Calculated properties

| Compound | Space group | System | Theory | Surface energy [J/m2] |
|---|---|---|---|---|
| CsSrSbBr6 | P312 | (11-20) surface plane, film 15.2 angstroms in thickness | PET-MAD-S 1.6 (machine-learned potential) | 0.1 |